Calculated properties

When the initial uptake of bis(ethylcyclopentadienyl)ruthenium after the inhibitor acetic acid (100 Pa; a full layer wherever it stays) on wurtzite CoO(0001) with 5.7 bridging OH per nm² (a model of cobalt's native oxide) versus methylated amorphous SiO2 (a model of SiOCH), with 2.8 Si-CH3 and 1.4 OH per nm² (precursor pressure at the surface 10 Pa) is calculated with transition-state theory on optB88-vdW//r2SCAN+rVV10 (no better than guessing on published processes) (remark: r2SCAN+rVV10 missed its lab check on sticking probabilities; first steps on ideal surfaces, not a film's selectivity; one patch of a glass that a learned potential made; the limits are for a further step that takes 1 s or no time; the slab may have a lower form; this approach missed its lab check on selectivity; this method nearly closes the oxide's gap; uptake on oxidised Co is rough), the lower limit of log10(uptake rate on oxidized Co / uptake rate on SiOCH) at 150 °C is -13.2, the lower limit of log10(uptake rate on oxidized Co / uptake rate on SiOCH) at 250 °C is -14.2, the lower limit of log10(uptake rate on oxidized Co / uptake rate on SiOCH) at 350 °C is -14.8, the upper limit of lg(R_Co,ox/R_SiOCH) at T = 150 °C is -1.8, the upper limit of lg(R_Co,ox/R_SiOCH) at T = 250 °C is -2.5 and the upper limit of lg(R_Co,ox/R_SiOCH) at T = 350 °C is -2.9.